Task: estimate the PBE+D3(BJ) result for Pt₃Se₄S₂ [No. 146] (under biaxial strain of +2% in the (0001) plane).
Answer: strain normal to the (0001) plane -2.731 %

Task: estimate the r2SCAN result for In3GaAl2N6 [P3m1].
Answer: calculated smallest direct gap 0.563 eV

Q: What does PBE+D3(BJ) give for In2TeSe [Cm] (-2.4% biaxial strain in the (001) plane)?
A: The energy relative to the unstrained cell is 8.077 meV/atom and the mean in-plane stress, positive in tension is -1.715 GPa.

Q: What does LDA give for ZrVWC₂ [No. 160]?
A: The density of states within about 0.2 eV of the Fermi level is 0.334 states/eV per atom.

Q: What does PBEsol give for Ti2SiGe3 [C2]?
A: The density of states within about 0.4 eV of the Fermi level is 0.355 states/eV per atom.

Q: What does r2SCAN give for MgW [No. 65] (under biaxial strain of -2% in the (010) plane)?
A: The density of states within about 0.2 eV of the Fermi level is 0.508 states/eV per atom.

Q: What does MACE-MPA-0 (machine-learned potential) give for CoNi₃B₂ [No. 5] (under biaxial strain of -1.2% in the (100) plane)?
A: The volume is 8.7 Å³/atom.

Task: estimate the PBE result for BiCuSeO [No. 129] (ε_[100] = +1.6%, uniaxial) (remark: doubtful).
Answer: uniaxial stress, positive in tension 1.465 GPa

Task: estimate the PBE+D3(BJ) result for WMo₃S₄Se₄ [No. 6] (under biaxial strain of -2% in the (001) plane).
Answer: hole mass (harmonic mean over directions) 1.012 m_e, energy relative to the unstrained cell 12.50 meV/atom and mean in-plane stress, positive in tension -5.402 GPa

Q: What does LDA give for ScZrMnCo [No. 99]?
A: The density of states within about 0.2 eV of the Fermi level is 0.904 states/eV per atom, the mean Fermi velocity is 2.425 10⁵ m/s, the spin polarisation near the Fermi level is -53.93 % and the largest spin moment on one atom is 0.871 μB.

Q: What does PET-OMat-S (machine-learned potential) give for W₃Mo₂ [No. 12] (under biaxial strain of +1.6% in the (001) plane)?
A: The energy relative to the unstrained cell is 12.33 meV/atom and the mean in-plane stress, positive in tension is 7.528 GPa.

Task: estimate the LDA result for Ge₃Si₃N₈ [No. 146] (remark: doubtful).
Answer: hole mass (harmonic mean over directions) 1.465 m_e

Q: What does PBE give for a sheet of TaVS2Se2 (on the lattice of TaNbS2Se2) (remark: doubtful)?
A: The density of states within about 0.2 eV of the Fermi level is 0.517 states/eV per atom.

Task: estimate the PBE result for KScSn₂O₆ [No. 25].
Answer: volume 14.1 Å³/atom

Q: What does SCAN give for Cu2OS [R-3m]?
A: The density of states within about 0.2 eV of the Fermi level is 0.521 states/eV per atom and the mean Fermi velocity is 4.786 10⁵ m/s.

Task: estimate the PET-OMAD-S (machine-learned potential) result for B2 ZrRu [No. 221] ((001) plane strained biaxially by +2.4%, remaining dimensions unchanged).
Answer: energy relative to the unstrained cell 25.72 meV/atom and mean in-plane stress, positive in tension 9.764 GPa